formula & symmetry & case & theory & result \\
\hline
GaB & Im$\bar{3}$ & - & r²SCAN & formation energy 0.15 eV/atom \\
Li$_2$CoFeAlS$_5$ & P1 & - & derived from the RPA on formation and cohesion (on r2SCAN's orbitals) & heat of formation per weight by the RPA 3.144 kJ/g \\
ZrTi3Mn6Cu2 & P3m1 & - & r²SCAN & formation energy -0.12 eV/atom \\
Cu4Bi2O & P21 & - & r2SCAN+rVV10 & density 9.06 g/cm³; energy above competing phases 91 meV/atom; cohesive energy 3.73 eV/atom; states at Fermi level 0.24 per eV per atom \\
Fe$_5$Co$_3$Al$_{20}$ & Amm2 & - & r²SCAN & bulk modulus 123 GPa \\
BaMnCrO$_6$ & P2$_1$/m & - & r2SCAN+U & density 4.42 g/cm³; energy above competing phases 114 meV/atom \\
MgAuScSiS$_4$ & P1 & - & r2SCAN+rVV10 & density 4.33 g/cm³; energy above competing phases 86 meV/atom; cohesive energy 4.63 eV/atom; states at Fermi level 0.04 per eV per atom \\
Heusler Co$_2$MnSb(110) surface & - & - & r²SCAN & work function 4.36 eV \\
TiMoMn$_2$Si$_2$ & Pmc2$_1$ & - & r²SCAN & calculated band gap 0.00 eV \\
Rh5(BF4)F14 & P-1 & - & r²SCAN & formation energy -2.00 eV/atom \\
CaAuAs & P6$_3$/mmc & - & r²SCAN & volume 22.4 Å³/atom \\
PtGaSbS6 & P2/c & no spin & r2SCAN+rVV10 & volume 20.7 Å³/atom \\
Lu2V3Ge4 & Pnma & double counting: fixed, bands: pbesol, kelvin: 600 & PBEsol+DMFT at 600 K with a fixed double counting, paramagnetic & paramagnet's gap by DMFT 0.0 eV; mass enhancement by DMFT 1.36; electronic heat capacity coefficient γ by DMFT, per formula unit 15.7 mJ/(mol K²); paramagnet's largest lasting local moment along one axis by DMFT 0.38 μB; largest instantaneous local moment along one axis by DMFT 1.99 μB \\
GeMo2N4 & R3m & - & r²SCAN & formation energy -0.35 eV/atom \\
CaCu3O4 & P4/mmm & - & r2SCAN+U & largest atomic moment 0.68 μB; magnetisation 0.00 T; lead of parallel spins over the best other order -117.1 meV per magnetic atom \\
C$_{26}$H$_{26}$O$_2$N$_{10}$S$_{14}$ & P$\bar{1}$ & - & G0W0 from r2SCAN, before the exciton & calculated band gap by G0W0, before the exciton 2.58 eV \\